crystal; case; theory; remark; result
amorphous In-Ga-Zn-O (In:Ga:Zn = 3:1:1); "O atom (bonded to 4 In; 3.80 Å from the defect) at interstitial H (charge -1; as a hydroxyl; nearest metals In at 2.4 Å, In at 2.5 Å, In at 2.9 Å, Ga at 2.9 Å and Ga at 3.3 Å)"; DFT-r2SCAN; "not checked against measurements; a learned potential made the glass; metals trap two of the electrons, and in HSE06 such forms are almost never as stable as charge +1; without the cell's charged background, about 0.2 eV higher per unit of positive charge; with the core hole its sign may differ"; "initial-state contribution to the O 1s binding energy shift from the average over O atoms in the defect-free film 0.10 eV; initial-state contribution to the O 1s binding energy shift, referenced to the same atom with no defect present -0.15 eV"
B1-MgO/B1-BeO (110) superlattice; alternating 3 and 1 cation layers, zero stress, space group Pm; r2SCAN+rVV10; not checked against measurements; calculated band gap Eg 5.7 eV
a bilayer of PtSSe (S-Pt-Se from the bottom) on H-MoTe2 in AbA AbC stacking; sites lettered from the bottom, anions in capitals, strained to a common lattice; HSE06-D3(BJ) on r2SCAN+rVV10 geometries; "not checked against measurements; sensitive to the layer spacing, which this method didn't relax"; E_rel (reference: AbA BcA stacking) 214.52 meV per unit cell
gas-phase reaction HfCl4 + Si(NH2)4 → Hf(NH2)Cl3 + SiCl(NH2)3; "second reactant: a molecular model of an amino group; surface modeled: silicon nitride"; ωB97M-V//ωB97X-D3(BJ); "not checked against measurements; the saddle lies below the separated products; another of the model's groups binds in the highest saddle, which may lie too low"; enthalpic barrier at 298 K from infinitely separated reactants along the singlet reaction path -27.7 kJ/mol